DFT results

Calculations on an N vacancy (charge +1; 1.5 Å into the amorphous Si3N4 from the interface at the Ga face (0001) of GaN; nearest its centre are Si at 1.6 Å, Si at 1.8 Å and N at 2.4 Å) in a stack of Si3N4/GaN stack with interfaces on the polar GaN faces with PBEsol on HSE06 geometries (remark: atoms' shifts narrowly missed their lab check; one small model of the interface; a bond of the stack has broken) yield a defect-induced initial-state N 1s CLS of a single atom at 2.8 Å from the centre of the defect of 0.33 eV, a defect-induced initial-state N 1s CLS of a single atom at 3.0 Å from the centre of the defect of 0.61 eV, a defect-induced initial-state N 1s CLS of a single atom at 3.2 Å from the centre of the defect of 0.00 eV, a defect-induced initial-state Ga 2p CLS of a single atom at 3.2 Å from the centre of the defect of 0.18 eV, a defect-induced initial-state N 1s CLS of a single atom at 3.3 Å from the centre of the defect of 0.10 eV and a defect-induced initial-state Ga 2p CLS of a single atom at 3.4 Å from the centre of the defect of 0.34 eV.